Computed values

When F atom loss from gaseous CrOF2 to form CrOF is calculated with ωB97M-V//ωB97X-D3(BJ) (remark: not checked against measurements), the bond dissociation energy at 0 K is 4.87 eV. We ran vdW-DF2 on PCl3 adsorbed on Ir(111), with a quarter layer of O in fcc hollows (2×2) (coverage 0.98 per nm², intact) (remark: not checked against measurements; at best metastable, as a reacted form is lower in r2SCAN+rVV10) and found that its electronic adsorption energy ΔE_ads, exothermic negative is -1.23 eV. We ran CCSD(T)//PBE0-D3(BJ) on the gas-phase reaction GeH3(OtBu) → GeH3(OH) + Me2C=CH2 (remark: not checked against measurements) and found that its ΔH‡_298K for a single step is 247.9 kJ/mol. We ran PBEsol ΔSCF on r²SCAN+rVV10 geometries on a surface Ni atom (bonded to 6 Al and 4 Ni, and to S of the adsorbate; 0.1 Å above the adsorbate-free surface's top heavy atom) beside intact adsorbed BuSH on bare NiAl(110) (coverage 1.08 per nm²) (remark: its lab check passed, but had no case like this) and found that its Fermi-referenced Ni 2p3/2 XPS binding energy calibrated to a single measured peak is 852.78 eV and its ΔEB(Ni 2p3/2) relative to the substrate line is -0.09 eV. We ran PBEsol on HSE06 geometries on the complex formed by Al incorporated on the Sn sublattice and a missing O atom in tetragonal rutile SnO2 (charge +2, spin 1/2, about Cs symmetry, nucleus: Sn with 6 O at 2.04 to 2.08 Å, 4.63 Å from the atom with the most spin) and found that its integrated spin magnetization in the atom's Voronoi volume is -0.001 electrons. We ran r²SCAN ΔSCF on r²SCAN+rVV10 geometries on a surface O atom (bonded to H, Zn, In and Ga; donating an H bond to O; 1.9 Å below the adsorbate-free surface's top heavy atom) beside reacted H2O (split into OH (on Ga and In) and H (on O)) on clean amorphous InGaZnO4 surface (coverage 0.86 per nm²) (remark: its lab check passed, but had no case like this; one small patch, and a learned potential made the glass; other products may be lower) and found that its O 1s XPS binding energy referred to the vacuum level of the surface before adsorption and calibrated to a single measured peak is 537.52 eV, its ΔEB(O 1s) relative to the substrate line is 1.49 eV, its initial-state contribution to the substrate-referenced oxygen 1s binding-energy shift is 0.74 eV and its screening component of the substrate-referenced oxygen 1s binding-energy shift is 0.75 eV. When a Zn atom (bonded to 4 O; 3.86 Å from the defect) at an O vacancy holding one H (charge +1; as H on metal; the missing O was bonded to 3 Ga; nearest metals Ga at 1.9 Å, Ga at 2.3 Å, Ga at 2.3 Å, Zn at 2.5 Å and Ga at 3.4 Å) in amorphous multicomponent oxide with In, Ga and Zn cations in a mole ratio of 1:2:1 is calculated with LAK on r²SCAN geometries (remark: such values missed their lab check; a learned potential made the glass), the QCC C_Q for Zn-67 is 26.7 MHz. We ran r²SCAN+rVV10 on polar orthorhombic (Pca21) ZrO2 with Sc on 12.5% of the cation sites and compensating vacancies on 3.12% of the O sites (stress-free, one quasi-random Zr28Sc4O62 cell) (remark: the polar phase is strongly distorted) and found that its mass per unit volume is 5.722 g/cm3 and its effective polar vibrational mode frequency is 256 cm-1.